Simulation summary

Calculations on hexagonal MnCd2Se3 in P63mc, No. 186 with HSE06 hybrid DFT (remark: not the ground state) yield a hole conductivity effective mass (directional harmonic mean) of 0.334 mₑ and a largest on-site spin moment of 4.601 μ_B.
With HSE06 hybrid DFT, we obtain for monoclinic Au2KCs3AsP in Pm, No. 6 (remark: doubtful) an electron effective mass of 0.40 mₑ.
With DFT (PBEsol), we obtain for triclinic CdCa4 in P-1, No. 2 a calculated energy band gap of 0.0 eV.
Calculations on Ag2ZrCl6 in R-3 with PET-MAD-S 1.6+D3(BJ) (machine-learned potential) (remark: without LO-TO splitting) yield a highest-frequency Γ mode without LO–TO splitting of 321 cm⁻¹.
Calculations on Y3PSe2 in P-3m1 (on the lattice of Y3PS2) with MS2 yield an electronic density of states near the Fermi level (within about 0.2 eV) of 0.356 states/eV per atom.
Calculations on 8H-SiC in P63mc (at 2.5 GPa) with DFT (PBEsol) yield a calculated direct band gap of 2.743 eV. Measurements on SiC (3C, F-43m) at ambient pressure find a smallest direct gap of 6.0 eV (298 K).
With TPSS, we obtain for tetragonal LiCsTe in P4/nmm, No. 129 an electron effective mass of 0.36 mₑ.
With r2SCAN+SOC, we obtain for tetragonal AgRhHf4 in P4/mmm, No. 123 an electronic density of states near the Fermi level (within about 0.2 eV) of 0.517 states/eV per atom.
With r2SCAN0, we obtain for rhombohedral Al2YSc2N5 in R-3m, No. 166 a calculated energy band gap of 2.5 eV.
With DFT (PBEsol), we obtain for tetragonal CuTiSiP in P4/nmm, No. 129 an arithmetic mean of the Voigt and Reuss shear moduli of 95.07 GPa, a Hill-averaged Young's modulus of 235.7 GPa, a single-crystal elastic constant C11 of 287.5 GPa, a single-crystal elastic constant C12 of 114.3 GPa, a single-crystal elastic constant C13 of 92.11 GPa and a single-crystal elastic constant C33 of 208.2 GPa.
With MS2, we obtain for hexagonal ScTe in P63/mmc, No. 194 (under 4.5 GPa pressure) an electronic density of states near the Fermi level (within about 0.2 eV) of 0.492 states/eV per atom.
With PET-MAD-S 1.6 (machine-learned potential), we obtain for Ba3Be2As4 in C2/m an arithmetic mean of the Voigt and Reuss shear moduli of 26.48 GPa, a Hill-averaged Young's modulus of 65.32 GPa, a Poisson's ratio ν_H in the Hill approximation of 0.233, a longitudinal acoustic velocity (polycrystalline average) of 3.876 km/s, a transverse wave speed c_T in a polycrystalline solid of 2.286 km/s and a θ_D from the mean sound velocity of 252.7 K.